Calculations on a molybdenum atom occupying a gallium lattice site (Mo_Ga) in monoclinic Ga2O3 (+1 charge state, total spin 1, Ga site with 6 bonds to O averaging 2.00 Å, approximate point group C1) with PBEsol on HSE06 geometries yield a net spin on all the Ga atoms of 0.08 electrons, a net spin on all the Mo atoms of 1.53 electrons and a net spin on all the O atoms of 0.39 electrons.
With DD-PBE0 on HSE06 geometries, we obtain for a defect pair of a nitrogen vacancy defect and a manganese atom occupying a gallium lattice site (Vac_N–Mn_Ga) in GaN (defect charge +3, total spin 2, approximate point group Cs) a net spin on all the Ga atoms of 0.11 electrons, a net spin on all the Mn atoms of 3.83 electrons and a net spin on all the N atoms of 0.06 electrons.